Relaxed structures from a DFT study of these cases:
- an N vacancy with added F near the interface of h-BN on monolayer WSe2
- an N vacancy near the interface of h-BN on monolayer WSe2

They can include metastable forms and reference structures, such as a clean host or a free molecule. Learned potentials proposed many of the starting structures, and made any amorphous part.

A periodic cell (B84FN83Se32W16, charge +2), relaxed in r2SCAN+rVV10:
216
Lattice="13.1978 0 0 0 11.4296 0 0 0 16.7688" pbc="T T T"
Se 1.604 1.171 1.573
Se 4.904 1.171 1.573
Se 8.205 1.171 1.576
Se 11.501 1.173 1.574
Se 3.252 4.028 1.576
Se 6.556 4.027 1.579
Se 9.852 4.032 1.582
Se 13.149 4.027 1.579
Se 1.6 6.88 1.576
Se 4.906 6.88 1.577
Se 8.206 6.881 1.582
Se 11.5 6.881 1.582
Se 3.254 9.739 1.572
Se 6.555 9.741 1.574
Se 9.854 9.739 1.576
Se 13.15 9.741 1.573
W 3.255 0.215 3.235
W 6.553 0.217 3.237
W 9.855 0.216 3.24
W 13.152 0.218 3.236
W 1.603 3.075 3.241
W 4.904 3.074 3.24
W 8.206 3.074 3.245
W 11.501 3.076 3.245
W 3.253 5.932 3.24
W 6.555 5.931 3.246
W 13.151 5.931 3.247
W 1.604 8.788 3.237
W 4.905 8.788 3.237
W 8.204 8.789 3.243
W 11.504 8.787 3.243
W 9.854 5.932 3.253
Se 1.605 1.166 4.899
Se 4.902 1.167 4.9
Se 8.203 1.164 4.902
Se 11.505 1.167 4.903
Se 3.253 4.028 4.903
Se 6.553 4.023 4.908
Se 9.852 4.025 4.919
Se 13.151 4.025 4.911
Se 1.604 6.885 4.905
Se 4.901 6.885 4.904
Se 8.201 6.888 4.914
Se 11.506 6.887 4.918
Se 3.254 9.741 4.898
Se 6.55 9.744 4.902
Se 9.855 9.741 4.904
Se 13.154 9.745 4.9
B 2.539 0.199 8.312
B 9.14 0.208 8.305
N 3.952 0.473 8.313
N 10.554 0.468 8.288
B 0.192 1.013 8.322
B 6.782 1.022 8.323
N 1.599 1.289 8.346
B 4.419 1.832 8.316
N 5.838 2.109 8.337
B 2.069 2.647 8.328
N 3.481 2.923 8.324
N 1.124 3.739 8.349
B 3.944 4.284 8.323
B 1.588 5.1 8.349
N 3.001 5.374 8.327
B 3.472 6.734 8.339
B 1.118 7.544 8.335
N 2.531 7.818 8.318
B 5.364 8.369 8.347
N 0.179 8.633 8.317
B 3.008 9.18 8.3
N 4.426 9.453 8.312
B 0.657 9.997 8.278
B 7.249 10.008 8.316
N 2.067 10.268 8.295
N 8.663 10.283 8.294
B 4.894 10.816 8.3
B 11.504 10.814 8.278
N 6.311 11.094 8.3
N 12.912 11.086 8.278
N 8.202 1.299 8.376
B 11.038 1.804 8.426
N 12.443 2.102 8.402
B 6.293 3.461 8.37
N 5.366 4.56 8.357
B 5.815 5.924 8.396
N 0.629 6.183 8.407
N 4.889 7.009 8.387
B 11.978 8.378 8.435
N 6.787 8.641 8.372
B 9.609 9.218 8.412
N 11.026 9.457 8.366
B 8.681 2.636 8.523
B 12.926 3.457 8.458
N 7.728 3.734 8.47
B 8.082 5.084 8.499
N 7.249 6.204 8.479
B 7.728 7.578 8.519
F 9.483 5.355 8.647
B 12.436 5.916 8.648
N 10.096 2.874 8.717
N 9.134 7.876 8.706
N 11.985 4.538 8.761
N 11.507 7.03 8.759
B 10.165 7.056 9.242
B 10.753 4.017 9.252
N 10.524 4.254 10.937
N 10.041 6.758 10.935
B 9.544 5.365 11.179
B 10.033 2.871 11.395
B 11.97 4.552 11.382
B 11.495 7.019 11.378
B 9.073 7.861 11.39
N 8.194 5.106 11.466
N 12.382 5.911 11.522
N 7.697 7.551 11.544
N 2.504 0.203 11.65
N 9.104 0.199 11.643
B 10.514 0.465 11.634
N 0.146 1.018 11.639
B 8.157 1.28 11.641
N 10.987 1.834 11.559
B 12.408 2.097 11.59
N 8.641 2.651 11.55
N 6.29 3.473 11.632
N 12.864 3.47 11.572
B 7.692 3.732 11.565
B 5.337 4.558 11.649
N 5.82 5.919 11.633
B 7.218 6.197 11.563
N 11.923 8.357 11.566
B 0.153 8.637 11.648
B 6.74 8.647 11.634
N 9.574 9.178 11.555
B 10.989 9.459 11.589
N 7.219 9.999 11.64
B 8.625 10.273 11.635
N 11.459 10.811 11.64
B 3.919 0.476 11.655
N 6.75 1.02 11.655
B 1.566 1.291 11.654
N 4.394 1.839 11.652
B 5.806 2.107 11.654
N 2.032 2.655 11.66
B 3.451 2.926 11.663
B 1.097 3.741 11.652
N 3.925 4.287 11.66
N 1.558 5.102 11.666
B 2.981 5.375 11.672
B 0.625 6.189 11.65
N 3.452 6.733 11.665
B 4.865 7.009 11.659
N 1.086 7.545 11.663
B 2.508 7.822 11.67
N 5.336 8.367 11.655
N 2.975 9.181 11.656
B 4.389 9.457 11.659
N 0.616 9.995 11.656
B 2.035 10.271 11.659
N 4.862 10.817 11.651
B 6.271 11.089 11.658
B 12.877 11.084 11.65
N 8.181 1.295 14.832
B 8.652 2.654 14.832
N 10.067 2.926 14.814
N 7.711 3.744 14.829
B 10.539 4.286 14.818
N 11.951 4.56 14.823
B 8.18 5.104 14.823
N 9.596 5.377 14.779
B 12.424 5.921 14.838
N 7.238 6.192 14.83
B 10.068 6.739 14.808
N 11.481 7.009 14.793
B 7.709 7.554 14.848
N 9.124 7.826 14.821
B 11.953 8.37 14.849
B 2.524 0.205 14.905
B 9.123 0.206 14.86
N 3.938 0.477 14.914
N 10.537 0.478 14.859
B 0.17 1.022 14.881
B 6.767 1.022 14.884
N 1.582 1.294 14.868
B 4.41 1.837 14.913
B 11.01 1.838 14.854
N 5.825 2.111 14.893
N 12.423 2.111 14.858
B 2.054 2.653 14.892
N 3.468 2.926 14.902
B 6.295 3.471 14.879
B 12.896 3.471 14.865
N 1.111 3.743 14.882
B 3.938 4.287 14.909
N 5.352 4.56 14.882
B 1.582 5.103 14.9
N 2.995 5.376 14.908
B 5.822 5.92 14.865
N 0.638 6.192 14.873
B 3.467 6.737 14.901
N 4.881 7.009 14.86
B 1.111 7.553 14.897
N 2.525 7.825 14.908
B 5.352 8.369 14.885
N 0.168 8.641 14.877
N 6.768 8.641 14.866
B 2.996 9.186 14.92
B 9.596 9.187 14.856
N 4.411 9.457 14.909
N 11.01 9.458 14.852
B 0.64 10.002 14.904
B 7.238 10.002 14.888
N 2.053 10.274 14.911
N 8.652 10.275 14.864
B 4.881 10.818 14.919
B 11.481 10.819 14.88
N 6.296 11.092 14.902
N 12.894 11.092 14.89

A periodic cell (B84FN83Se32W16, charge +1, net moment 1 μB), relaxed in r2SCAN+rVV10:
216
Lattice="13.1978 0 0 0 11.4296 0 0 0 16.7688" pbc="T T T"
Se 2.057 1.434 1.539
Se 5.35 1.42 1.524
Se 8.66 1.436 1.533
Se 11.957 1.421 1.53
Se 0.416 4.305 1.525
Se 3.696 4.301 1.526
Se 6.999 4.297 1.522
Se 10.31 4.295 1.524
Se 2.053 7.152 1.546
Se 5.353 7.159 1.536
Se 8.656 7.153 1.53
Se 11.96 7.158 1.541
Se 0.41 10.004 1.548
Se 3.699 10.007 1.545
Se 6.998 10.012 1.535
Se 10.312 10.014 1.533
W 0.409 0.482 3.208
W 3.708 0.485 3.207
W 7.007 0.488 3.201
W 10.305 0.481 3.205
W 2.055 3.344 3.2
W 5.339 3.329 3.177
W 8.657 3.344 3.191
W 11.974 3.335 3.18
W 0.403 6.198 3.211
W 3.709 6.2 3.206
W 7.004 6.203 3.196
W 10.309 6.2 3.198
W 2.057 9.053 3.217
W 5.353 9.058 3.21
W 8.658 9.07 3.191
W 11.954 9.058 3.214
Se 6.973 4.279 4.828
Se 10.338 4.274 4.834
Se 8.654 7.174 4.848
Se 2.059 1.44 4.873
Se 5.355 1.44 4.869
Se 8.657 1.447 4.87
Se 11.955 1.44 4.869
Se 0.404 4.289 4.871
Se 3.709 4.289 4.865
Se 2.055 7.143 4.881
Se 11.95 7.149 4.882
Se 5.361 7.151 4.876
Se 0.405 10.01 4.883
Se 3.706 10.013 4.882
Se 7.009 10.014 4.871
Se 10.298 10.013 4.878
F 8.7 5.15 6.839
B 7.867 4.984 7.905
N 3.793 0.393 8.348
N 7.532 3.653 8.298
N 7.065 6.097 8.293
N 1.907 10.2 8.342
B 2.374 0.13 8.352
B 8.984 0.119 8.432
N 10.386 0.443 8.417
B 6.631 0.94 8.416
B 0.006 0.959 8.394
N 1.424 1.219 8.372
N 8.048 1.224 8.432
B 4.259 1.752 8.384
N 5.672 2.018 8.428
N 12.263 2.061 8.436
B 1.899 2.578 8.376
B 8.505 2.605 8.41
N 3.314 2.842 8.365
B 6.126 3.377 8.397
B 12.745 3.412 8.443
N 0.962 3.673 8.389
B 3.783 4.202 8.377
N 5.191 4.471 8.381
B 1.446 5.029 8.38
N 2.853 5.3 8.371
B 5.657 5.833 8.395
N 0.52 6.128 8.383
B 3.322 6.662 8.399
N 4.733 6.93 8.428
B 7.583 7.432 8.4
B 0.978 7.491 8.377
N 2.388 7.757 8.378
B 5.223 8.283 8.402
B 11.809 8.295 8.447
N 6.647 8.539 8.405
N 0.024 8.571 8.375
B 2.861 9.115 8.367
N 4.28 9.377 8.373
N 10.862 9.377 8.443
B 0.49 9.934 8.362
B 7.11 9.905 8.413
N 8.528 10.16 8.427
B 4.748 10.738 8.37
B 11.321 10.761 8.41
N 6.167 11.003 8.389
N 12.737 11.024 8.375
B 10.841 1.838 8.457
N 9.904 2.982 8.504
N 11.817 4.519 8.508
B 12.324 5.862 8.478
N 11.359 6.922 8.525
N 9.017 7.621 8.51
B 9.463 9.038 8.467
B 10.392 4.397 8.598
B 9.993 6.497 8.607
N 2.387 0.123 11.634
B 3.801 0.395 11.634
N 6.629 0.94 11.645
B 1.444 1.212 11.642
N 4.272 1.756 11.633
B 5.686 2.028 11.636
N 1.915 2.572 11.641
B 3.329 2.844 11.635
N 6.158 3.389 11.632
B 7.572 3.662 11.644
N 3.801 4.205 11.632
B 5.215 4.477 11.631
B 2.858 5.294 11.639
N 5.686 5.838 11.631
B 7.101 6.109 11.643
N 3.329 6.654 11.636
B 4.744 6.926 11.635
B 2.387 7.743 11.641
N 5.215 8.287 11.639
B 6.629 8.559 11.648
N 2.858 9.104 11.635
B 4.272 9.376 11.637
N 0.501 9.92 11.647
B 1.915 10.192 11.638
N 4.743 10.736 11.637
B 6.158 11.008 11.645
N 8.985 0.123 11.662
B 10.399 0.395 11.665
N 0.03 0.94 11.651
B 8.043 1.212 11.654
N 10.871 1.756 11.668
B 12.285 2.028 11.664
N 8.514 2.572 11.655
B 9.928 2.844 11.668
N 12.757 3.389 11.668
B 0.973 3.661 11.654
N 10.4 4.205 11.68
B 11.814 4.477 11.679
N 1.444 5.022 11.65
N 8.043 5.022 11.651
B 9.456 5.294 11.669
N 12.286 5.838 11.678
B 0.502 6.11 11.662
N 9.929 6.654 11.68
B 11.343 6.927 11.681
N 0.973 7.471 11.652
N 7.572 7.47 11.654
B 8.985 7.743 11.669
N 11.814 8.287 11.673
B 0.03 8.559 11.658
N 9.457 9.103 11.67
B 10.871 9.376 11.671
N 7.1 9.92 11.653
B 8.514 10.192 11.662
N 11.342 10.736 11.663
B 12.756 11.009 11.654
B 2.391 0.114 14.897
B 8.989 0.114 14.905
N 3.805 0.386 14.91
N 10.404 0.386 14.924
B 0.034 0.93 14.887
B 6.633 0.93 14.88
N 1.448 1.202 14.88
N 8.046 1.202 14.883
B 4.277 1.747 14.891
B 10.876 1.747 14.906
N 5.691 2.019 14.875
N 12.29 2.019 14.888
B 1.92 2.562 14.885
B 8.518 2.562 14.889
N 3.334 2.834 14.899
N 9.933 2.834 14.913
B 6.162 3.379 14.881
B 12.761 3.379 14.894
N 0.978 3.651 14.89
N 7.577 3.651 14.886
B 3.805 4.196 14.894
B 10.404 4.196 14.909
N 5.219 4.468 14.898
N 11.818 4.468 14.916
B 1.449 5.011 14.901
B 8.047 5.011 14.901
N 2.862 5.285 14.897
N 9.461 5.285 14.908
B 5.69 5.829 14.894
B 12.289 5.828 14.909
N 0.506 6.101 14.922
N 7.104 6.101 14.914
B 3.334 6.645 14.879
B 9.932 6.645 14.891
N 4.747 6.916 14.876
N 11.346 6.916 14.893
B 0.978 7.461 14.904
B 7.576 7.461 14.9
N 2.391 7.734 14.882
N 8.99 7.734 14.888
B 5.219 8.277 14.884
B 11.818 8.277 14.898
N 0.035 8.549 14.914
N 6.633 8.549 14.906
B 2.863 9.094 14.887
B 9.462 9.094 14.896
N 4.277 9.366 14.887
N 10.876 9.365 14.899
B 0.506 9.91 14.907
B 7.104 9.91 14.903
N 1.92 10.183 14.907
N 8.519 10.182 14.913
B 4.748 10.726 14.897
B 11.347 10.726 14.91
N 6.162 10.999 14.899
N 12.761 10.999 14.909

A periodic cell (B84FN83Se32W16, charge +1, net moment 1 μB), relaxed in r2SCAN+rVV10:
216
Lattice="13.1978 0 0 0 11.4296 0 0 0 16.7688" pbc="T T T"
Se 9.329 1.25 1.53
Se 12.639 1.247 1.529
Se 2.736 1.25 1.538
Se 6.032 1.25 1.54
Se 1.091 4.108 1.535
Se 4.381 4.103 1.544
Se 7.677 4.108 1.537
Se 10.98 4.099 1.53
Se 2.741 6.962 1.54
Se 6.029 6.963 1.54
Se 9.331 6.963 1.53
Se 12.638 6.965 1.527
Se 1.087 9.818 1.534
Se 4.384 9.824 1.541
Se 7.672 9.821 1.532
Se 10.986 9.827 1.525
W 1.087 0.294 3.2
W 4.384 0.298 3.206
W 7.683 0.295 3.2
W 10.985 0.301 3.193
W 2.734 3.153 3.207
W 6.033 3.153 3.208
W 9.328 3.152 3.197
W 12.638 3.151 3.194
W 1.087 6.013 3.2
W 4.386 6.008 3.21
W 7.681 6.011 3.201
W 10.988 6.011 3.188
W 2.735 8.868 3.205
W 6.032 8.867 3.205
W 9.334 8.878 3.187
W 12.632 8.87 3.194
Se 10.984 4.101 4.846
Se 9.34 6.976 4.838
Se 2.731 1.247 4.87
Se 6.036 1.246 4.869
Se 9.334 1.248 4.86
Se 12.634 1.248 4.86
Se 1.082 4.109 4.865
Se 4.381 4.102 4.875
Se 7.683 4.107 4.871
Se 2.734 6.962 4.87
Se 6.036 6.963 4.874
Se 12.631 6.966 4.858
Se 1.079 9.817 4.864
Se 4.383 9.823 4.87
Se 7.684 9.819 4.862
Se 10.983 9.827 4.855
F 9.559 5.404 7.524
B 10.338 4.208 8.096
B 9.837 6.814 8.092
N 9.752 2.943 8.21
N 11.207 6.998 8.235
N 8.826 7.769 8.236
B 2.228 0.184 8.335
B 8.825 0.186 8.313
N 3.642 0.451 8.326
N 10.237 0.47 8.314
B 6.466 0.997 8.335
B 13.068 1.001 8.327
N 1.281 1.272 8.331
N 7.884 1.28 8.323
B 4.107 1.81 8.332
B 10.711 1.824 8.286
N 12.119 2.097 8.321
B 1.758 2.627 8.346
N 3.167 2.9 8.335
B 12.62 3.44 8.342
N 11.676 4.548 8.267
B 1.293 5.08 8.344
N 2.697 5.353 8.343
B 12.16 5.91 8.258
N 0.352 6.176 8.315
B 3.165 6.715 8.342
B 0.823 7.541 8.329
N 2.228 7.808 8.345
B 11.673 8.376 8.318
N 6.476 8.608 8.332
N 13.075 8.629 8.331
B 9.3 9.165 8.307
N 10.71 9.439 8.333
B 0.348 9.991 8.336
B 6.941 9.975 8.315
N 8.359 10.247 8.325
N 1.758 10.256 8.35
B 4.585 10.794 8.335
B 11.183 10.808 8.329
N 6.003 11.064 8.317
N 12.594 11.073 8.325
N 5.52 2.082 8.353
B 8.333 2.642 8.369
B 5.971 3.437 8.443
N 0.818 3.721 8.372
B 3.633 4.26 8.364
N 5.044 4.533 8.431
B 5.5 5.894 8.436
N 4.577 6.986 8.355
B 7.397 7.513 8.376
B 5.053 8.344 8.356
B 2.702 9.168 8.356
N 4.116 9.434 8.363
N 7.391 3.71 8.567
N 6.921 6.167 8.554
B 7.745 5.053 8.842
N 2.17 0.175 11.602
N 8.768 0.175 11.599
B 3.584 0.447 11.616
B 10.182 0.446 11.595
N 6.412 0.991 11.624
N 13.01 0.991 11.586
B 1.228 1.263 11.601
B 7.825 1.262 11.627
N 4.055 1.808 11.624
N 10.653 1.808 11.587
B 5.468 2.079 11.644
B 12.068 2.079 11.589
N 1.698 2.624 11.604
N 8.297 2.623 11.639
B 3.112 2.896 11.626
B 9.711 2.896 11.617
N 12.539 3.441 11.58
B 0.756 3.713 11.599
N 3.583 4.257 11.637
N 10.182 4.257 11.597
B 11.597 4.529 11.589
N 1.227 5.074 11.598
B 2.641 5.346 11.625
B 9.239 5.345 11.62
N 12.068 5.89 11.571
B 0.285 6.162 11.591
N 3.112 6.706 11.623
N 9.711 6.705 11.596
B 4.525 6.979 11.646
B 11.125 6.978 11.586
N 0.756 7.523 11.589
N 7.354 7.522 11.641
B 2.17 7.795 11.61
B 8.768 7.794 11.617
N 4.998 8.339 11.629
N 11.596 8.338 11.574
B 6.411 8.612 11.633
B 13.012 8.611 11.588
N 2.641 9.155 11.606
N 9.239 9.154 11.588
B 4.055 9.428 11.619
B 10.654 9.427 11.586
N 0.284 9.972 11.588
N 6.883 9.972 11.61
B 1.699 10.244 11.602
B 8.296 10.244 11.605
N 4.527 10.788 11.613
N 11.125 10.788 11.581
B 5.94 11.06 11.619
B 12.54 11.06 11.589
N 5.939 3.44 11.667
B 7.352 3.709 11.676
B 4.996 4.529 11.667
N 7.822 5.072 11.673
N 5.468 5.89 11.668
B 6.88 6.164 11.676
B 12.546 3.436 14.845
N 0.761 3.708 14.842
N 11.603 4.525 14.845
B 9.246 9.151 14.849
N 10.659 9.423 14.833
N 1.705 10.24 14.85
B 2.176 0.17 14.868
B 8.775 0.17 14.868
N 3.59 0.442 14.879
N 10.189 0.442 14.863
B 6.417 0.987 14.886
B 13.016 0.987 14.864
N 1.232 1.259 14.872
N 7.831 1.259 14.884
B 4.061 1.803 14.888
B 10.66 1.803 14.869
N 5.474 2.076 14.88
N 12.073 2.076 14.852
B 1.704 2.62 14.871
B 8.303 2.62 14.88
N 3.118 2.892 14.893
N 9.717 2.892 14.881
B 5.946 3.436 14.874
N 7.36 3.708 14.864
B 3.59 4.253 14.888
B 10.189 4.253 14.872
N 5.004 4.525 14.877
B 1.233 5.068 14.864
B 7.832 5.068 14.881
N 2.647 5.341 14.886
N 9.246 5.341 14.882
B 5.475 5.885 14.891
B 12.074 5.885 14.859
N 0.291 6.157 14.863
N 6.89 6.157 14.892
B 3.118 6.702 14.885
B 9.717 6.702 14.873
N 4.532 6.974 14.895
N 11.131 6.974 14.866
B 0.762 7.518 14.869
B 7.361 7.518 14.888
N 2.175 7.791 14.865
N 8.774 7.791 14.864
B 5.003 8.335 14.885
B 11.602 8.335 14.858
N 6.418 8.607 14.895
N 13.016 8.607 14.869
B 2.647 9.151 14.856
N 4.061 9.422 14.855
B 0.291 9.968 14.862
B 6.89 9.968 14.881
N 8.304 10.24 14.854
B 4.532 10.783 14.875
B 11.131 10.783 14.853
N 5.946 11.056 14.888
N 12.545 11.056 14.863

A periodic cell (B84FN83Se32W16), relaxed in r2SCAN+rVV10:
216
Lattice="13.1978 0 0 0 11.4296 0 0 0 16.7688" pbc="T T T"
Se 0.061 0.621 1.543
Se 3.352 0.619 1.54
Se 6.653 0.61 1.525
Se 9.961 0.611 1.529
Se 1.708 3.476 1.54
Se 4.998 3.473 1.521
Se 8.31 3.47 1.515
Se 11.616 3.474 1.526
Se 0.066 6.34 1.533
Se 3.347 6.34 1.528
Se 6.653 6.336 1.515
Se 9.963 6.337 1.518
Se 1.707 9.198 1.542
Se 4.999 9.197 1.527
Se 8.309 9.198 1.52
Se 11.619 9.197 1.532
W 0.059 2.526 3.205
W 3.359 2.525 3.202
W 6.654 2.518 3.177
W 9.963 2.518 3.182
W 1.71 5.383 3.202
W 4.999 5.382 3.178
W 8.31 5.381 3.178
W 11.614 5.382 3.184
W 0.061 8.241 3.204
W 3.359 8.241 3.2
W 6.655 8.247 3.178
W 9.962 8.246 3.182
W 1.708 11.099 3.21
W 5.007 11.096 3.199
W 8.307 11.095 3.193
W 11.609 11.096 3.203
Se 8.307 3.458 4.824
Se 6.643 6.343 4.819
Se 9.97 6.343 4.828
Se 0.055 0.622 4.873
Se 3.362 0.622 4.87
Se 6.659 0.623 4.858
Se 9.953 0.621 4.861
Se 1.711 3.478 4.87
Se 5.016 3.482 4.854
Se 11.598 3.483 4.861
Se 0.055 6.332 4.865
Se 3.363 6.333 4.862
Se 1.71 9.191 4.872
Se 5.015 9.19 4.861
Se 8.306 9.187 4.854
Se 11.602 9.19 4.866
F 8.33 5.39 6.891
B 7.494 5.217 7.942
N 7.159 3.882 8.32
N 1.538 10.432 8.344
B 2.006 0.362 8.362
B 8.616 0.35 8.443
N 3.423 0.623 8.392
B 6.263 1.17 8.41
B 12.835 1.19 8.383
N 1.056 1.452 8.36
N 7.68 1.455 8.426
B 3.888 1.981 8.397
N 5.302 2.246 8.423
N 11.893 2.292 8.429
B 1.53 2.81 8.367
B 8.137 2.837 8.415
N 2.945 3.073 8.37
B 5.755 3.606 8.401
B 12.375 3.644 8.44
N 0.592 3.906 8.387
B 3.414 4.433 8.377
N 4.821 4.702 8.391
B 1.077 5.261 8.394
N 2.484 5.53 8.373
B 5.288 6.064 8.41
N 6.697 6.326 8.351
N 0.153 6.36 8.43
B 2.953 6.893 8.382
N 4.364 7.162 8.414
B 0.609 7.723 8.387
B 7.215 7.662 8.421
N 2.019 7.988 8.361
B 4.854 8.515 8.391
B 11.442 8.528 8.446
N 6.279 8.77 8.41
N 12.854 8.803 8.38
B 2.492 9.346 8.353
N 3.91 9.609 8.366
N 10.494 9.61 8.447
B 6.742 10.136 8.414
B 0.121 10.166 8.359
N 8.159 10.392 8.437
B 4.378 10.969 8.383
B 10.952 10.994 8.423
N 5.798 11.233 8.395
N 12.368 11.256 8.378
N 10.018 0.675 8.455
B 10.471 2.07 8.469
N 9.535 3.216 8.517
N 11.45 4.751 8.523
B 11.957 6.094 8.499
N 10.993 7.155 8.528
N 8.65 7.853 8.517
B 9.095 9.269 8.469
B 10.025 4.631 8.612
B 9.628 6.728 8.614
N 2.017 0.36 11.631
B 3.431 0.632 11.631
N 6.259 1.176 11.643
N 12.858 1.177 11.65
B 1.074 1.449 11.64
N 3.902 1.993 11.631
B 5.316 2.265 11.635
N 1.546 2.809 11.64
B 2.96 3.081 11.633
N 5.788 3.626 11.631
B 7.202 3.899 11.643
N 3.431 4.442 11.631
B 4.845 4.714 11.629
N 1.074 5.258 11.649
B 2.488 5.531 11.637
N 5.316 6.075 11.629
B 6.731 6.346 11.641
N 2.96 6.891 11.633
B 4.374 7.163 11.631
N 0.603 7.708 11.649
B 2.017 7.98 11.637
N 4.845 8.524 11.635
B 6.259 8.796 11.645
N 2.488 9.341 11.63
B 3.903 9.613 11.632
N 0.132 10.157 11.644
B 1.546 10.429 11.635
N 4.374 10.973 11.632
B 5.788 11.245 11.642
N 8.616 0.36 11.661
B 10.03 0.632 11.664
B 7.673 1.449 11.653
N 10.501 1.993 11.668
B 11.915 2.265 11.664
N 8.144 2.809 11.655
B 9.558 3.081 11.669
N 12.387 3.626 11.669
B 0.603 3.898 11.654
N 10.03 4.442 11.682
B 11.444 4.714 11.681
N 7.674 5.258 11.65
B 9.086 5.53 11.67
N 11.916 6.075 11.679
B 0.132 6.347 11.661
N 9.559 6.891 11.682
B 10.973 7.164 11.682
N 7.202 7.707 11.651
B 8.615 7.98 11.668
N 11.444 8.524 11.673
B 12.858 8.796 11.657
N 9.087 9.34 11.67
B 10.501 9.613 11.67
N 6.73 10.157 11.65
B 8.144 10.429 11.661
N 10.973 10.973 11.662
B 12.386 11.245 11.652
B 2.021 0.355 14.879
B 8.62 0.355 14.884
N 3.434 0.626 14.852
N 10.034 0.626 14.863
B 6.263 1.17 14.889
B 12.862 1.17 14.899
N 1.078 1.443 14.894
N 7.677 1.443 14.893
B 3.906 1.986 14.875
B 10.505 1.986 14.888
N 5.32 2.258 14.884
N 11.919 2.258 14.899
B 1.549 2.804 14.895
B 8.148 2.804 14.896
N 2.964 3.075 14.892
N 9.563 3.075 14.902
B 5.791 3.62 14.886
B 12.39 3.62 14.901
N 0.606 3.892 14.893
N 7.204 3.892 14.886
B 3.435 4.436 14.891
B 10.033 4.436 14.905
N 4.848 4.709 14.886
N 11.447 4.709 14.905
B 1.077 5.253 14.88
B 7.676 5.253 14.876
N 2.491 5.524 14.888
N 9.09 5.524 14.898
B 5.321 6.07 14.872
B 11.919 6.07 14.89
N 0.135 6.341 14.862
N 6.734 6.341 14.85
B 2.963 6.885 14.888
B 9.562 6.885 14.901
N 4.378 7.158 14.885
N 10.977 7.158 14.903
B 0.607 7.701 14.884
B 7.205 7.701 14.88
N 2.021 7.973 14.889
N 8.619 7.973 14.897
B 4.848 8.519 14.888
B 11.447 8.519 14.904
N 6.263 8.79 14.893
N 12.862 8.79 14.903
B 2.491 9.335 14.889
B 9.09 9.335 14.9
N 3.905 9.607 14.882
N 10.504 9.607 14.899
B 0.135 10.151 14.902
B 6.734 10.151 14.896
N 1.549 10.424 14.894
N 8.148 10.424 14.898
B 4.376 10.968 14.872
B 10.975 10.968 14.886
N 5.79 11.239 14.887
N 12.389 11.239 14.899
